Calculated properties

We ran rev-vdW-DF2//r2SCAN+rVV10 on imidazole adsorbed on hydroxylated α-Al2O3(0001), with 15.3 bridging OH per nm² (intact molecule, surface coverage 0.73 nm^-2) (remark: not checked against measurements) and found that its adsorbate binding energy Eb (more negative = stronger binding) is -0.60 eV. We ran r2SCAN on an unsupported (100) film with a thickness of 1.33 nm, made of Rh (space group Fm-3m, no. 225) (7-layer slab at 300 K, current in the [011] direction) (remark: not checked against measurements) and found that its ballistic conductance per unit width at E − EF = -0.2 eV is 32.5 G₀/nm, its ballistic conductance per unit width at E − EF = -0.1 eV is 31.3 G₀/nm, its ballistic conductance per unit width at E − EF = +0.1 eV is 30.6 G₀/nm and its ballistic conductance per unit width at E − EF = +0.2 eV is 31.3 G₀/nm. When a Sb-on-Ge substitution in zinc-blende GeSi (modeled as ordered, q = +1 defects at 1E20/cm³, no phonon scattering by electrons or holes) is calculated with PBEsol (partly with r2SCAN force constants) + T-matrix and Boltzmann transport (remark: the same calculation in r2SCAN missed its lab check on dopants that give free carriers; the real, disordered material conducts heat much less well), the LTC at 300 K with the defect modelled solely by its mass difference ΔM is 71.8 W m-1 K-1 and the phonon thermal conductivity at 300 K with defect-induced force-constant changes but no mass difference is 102 W m-1 K-1. When the gas-phase dissociation Si(nPr)F2 → Si(nPr)F + F is calculated with r2SCAN-D4//ωB97X-D3(BJ) (remark: not checked against measurements), the BDE at 0 K is 5.48 eV. When a B-on-Si substitution next to a P-on-Si substitution in α-quartz O2Si (charge 0, atom: O with 1 P at 1.46 Å, 1.5 Å from the defect) is calculated with PBEsol ΔSCF on r2SCAN geometries (remark: such values missed their lab check), the O 1s core-level binding energy shift from the defect-free crystal is -1.29 eV. We ran rev-vdW-DF2 on the Langmuir–Hinshelwood step Si2H6* + Br* → SiH3SiH2* + HBr* on the Si-terminated (10-11) plane of hexagonal-phase MoSi2 (remark: this method missed its lab check; the surface itself rearranges) and found that its ETS − EIS, with the reactants adsorbed separately as the initial state is 1.62 eV. When the band of the O-H stretch of hydrogen-bonded OH bonded to two Hf (one mode per cell) at the reacting site after the step O-H* + O-HfCl3* → (O)2HfCl2* + HCl (earlier: HfCl4 binds at O-H and loses Cl as HCl) on hydroxylated monoclinic HfO2(-111), with 2.3 terminal OH and 2.3 bridging OH per nm² (1.3 nm² cell) is calculated with rev-vdW-DF2 (remark: the product may have lower forms), the average bond length for the stretching mode is 1.011 Å. We ran RPBE + defect scattering theory on substitutional Te in Al (space group Fm-3m, no. 225) and found that its dilute-limit defect resistivity per at.% is 1.98 μΩ cm per at.%. We ran r2SCAN on S diffusing interstitially in Al2Cu (space group I4/mcm, no. 140) (S at the maximum of the energy profile for [001] diffusion, with 5 Al and 4 Cu as neighbors) and found that its energy ħω of the lower of the two S modes transverse to the diffusion path (frozen lattice) is 34 meV and its vibrational quantum of S for the higher of two modes orthogonal to the reaction coordinate (rigid host) is 35 meV. We ran r2SCAN on PBEsol geometries on a-Ru60W15N25 (melt-quench model) (remark: a learned potential made the glass) and found that its approximate fractional Ru character of the projected DOS at εF is 85 %, its approximate fractional W character of the projected DOS at εF is 11 % and its approximate fractional N character of the projected DOS at εF is 4 %. We ran r2SCAN+rVV10 on a single Hf adatom on Mo(110) and found that its shortest adatom–Mo bond length at the saddle point of the hop with the lowest activation energy is 2.54 Å, its Δz from the clean surface's topmost atom, at the saddle point of the hop with the lowest activation energy is 2.05 Å, its Bader charge at the saddle point of the lowest-barrier hop is 0.71 e and its absolute value of the Hirshfeld-projected spin moment on the adatom, easiest-hop TS is 0.00 μ_B. We ran r2SCAN+rVV10 on a shorted parallel-plate capacitor made of (0001)-oriented WZ GaN and (111)-oriented, hafnium-terminated HfN electrodes (t = 8 cation layers, B1 HfN strain-matched to the film, single-domain state) (remark: not checked against measurements) and found that its min. principal electrode strain for lattice matching to the film (tensile > 0) is -0.3 % and its higher principal misfit strain in the electrode fitted to the film (+ tensile, − compressive) is -0.3 %. When an O atom (of a hydroxyl; neighbours Ga at 1.85 Å (which has 4 O), Ga at 1.99 Å (5 O); H at 0.982 Å; 0.98 Å from the defect) at interstitial H (charge +1; as a hydroxyl; nearest metals Ga at 2.3 Å, Zn at 2.5 Å, Zn at 2.6 Å, Ga at 2.6 Å and Zn at 2.8 Å) in amorphous InGaZnO4 (cooled at 270 K/ps) is calculated with LAK on r2SCAN geometries (remark: such values missed their lab check; a learned potential made the glass; includes a lasting rearrangement of the glass), the ¹⁷O QCC (C_Q) is 6.04 MHz and the EFG asymmetry parameter η is 0.65. When the gas-phase dissociative ionization e⁻ + WCp → W + Cp⁺ + 2 e⁻ is calculated with CCSD(T)//ωB97X-D3(BJ) (remark: not checked against measurements; some of this molecule's thresholds have a large triples correction; a ground state's spin is unsure; a structure keeps a stray imaginary mode), the thermodynamic energy threshold E_thr at 0 K is 11.83 eV. We ran PBE0-D3(BJ)//ωB97X-D3(BJ) on gaseous IrH2Cl (name: chlorodihydridoiridium) (remark: not checked against measurements) and found that its vertical IP is 9.11 eV, its adiabatic ionisation potential (AIP) is 9.01 eV, its EA_v is 1.34 eV, its EA_ad is 2.46 eV and its first VDE of the corresponding monoanion is 2.81 eV. We ran ωB97M-V//ωB97X-D3(BJ) on the gas-phase dissociative ionization e⁻ + nPrCOOH → CH3CH2CH2CO + OH⁺ + 2 e⁻ (parent molecule: butyric acid) and found that its thermodynamic energy threshold E_thr at 0 K is 17.63 eV. We ran r2SCAN-D4//ωB97X-D3(BJ) on gaseous WBr4 (remark: the singlet is spin-contaminated, so the true gap may be twice this; strong spin-orbit coupling is left out) and found that its singlet–triplet gap (ES − ET) is 38.9 kJ/mol. When Ti at the coincidence interface between Ru(0001) and β-Si3N4(0001) (1 solute per 1.58 nm², 25:3 surface unit cell match, twist angle 30°, Si3N4 strain 2.6% and 2.6%) is calculated with PBEsol (remark: the same calculation in r2SCAN missed its lab check; an idealized interface, with no sites tried inside the Si3N4; includes a transfer of charge that parted faces wouldn't have), the Rice-Wang embrittlement energy per solute atom, signed negative for embrittlers and positive for cohesion enhancers, solute ending up on the Si3N4 fracture surface is 0.91 eV. We ran PBEsol on the band of the rock of CH3 bonded to N (mixed with the rock of CH3 bonded to C; the higher in wavenumber of 2 such; 3 modes per cell) at the reacting site after the step N-H* + Hf(NEtMe)4 → N-Hf(NEtMe)3* + HNEtMe on β-Si3N4(0001) with 6.0 NH2 and 6.0 NH per nm² (1.5 nm² cell) (remark: such values missed their lab check in r2SCAN+rVV10; the product may have lower forms) and found that its intensity-weighted average harmonic wavenumber is 1189 1/cm. When the aqueous oxidation of the Ge-Si bond of Ge(SiH3)(OH)2-SiH3 (a cluster model of SiGe) by HO2⁻ (no further explicit waters, etchant at 1 mol/L, an alternative to the lowest path found, multistep oxidation) is calculated with LC-ωPBE-D3(BJ)/SMD//B3LYP-D4 (remark: this method missed its lab check; with so few waters the separated reactants lie too high, so the etchant seems too reactive; ωB97M-V's barriers for Ge and SiGe are far above those from measured etch rates), the Gibbs free energy barrier at 25 °C (largest rise from the reactants or any preceding minimum) is 40.6 kJ/mol. We ran DD-PBE0 on missing oxygen atom in amorphous In-Zn oxide with an In-to-Zn atomic ratio of 1:3 (153-atom cell, configuration 6) (remark: a learned potential made the glass; not checked against measurements) and found that its +2/0 transition level depth below the conduction band edge, from the global-minimum site of each charge state is -0.24 eV. When the monoanion [Fe(C2O4)2(H2O)2]⁻ in water solution (octahedral, sextet, ligand bound by 4 carboxyl O; ligand, in any protonation state: oxalate) is calculated with ωB97M-V/SMD//B3LYP-D4 with no outer waters, the partial charge on Fe from IAO population analysis is 1.91 e, the mean intrinsic atomic orbital charge per oxalate ligand is -1.57 e, the ⟨q_IAO⟩ of the H₂O ligands is 0.11 e, the IAO charge on the most positive H is 0.445 e and the Fe atomic spin density is 4.32. When single Nb atom on freestanding pristine monolayer 1H-MoSe2 is calculated with rev-vdW-DF2 on r2SCAN+rVV10 geometries (remark: the same calculation in r2SCAN+rVV10 missed its lab check; a lower state that displaces an atom of the sheet isn't counted), the maximum binding energy over all sites, relative to the free atom (positive = bound) is 3.78 eV. We ran RPBE + Boltzmann transport with electron-phonon scattering on AuLi2Sn (space group F-43m, no. 216) (remark: the same calculation in r2SCAN missed its lab check) and found that its phonon contribution to the electrical resistivity at 295 K is 13.1 μΩ·cm and its phonon-limited electron mean free path at 295 K, calculated as ρλ divided by the phonon-limited resistivity is 9.50 nm.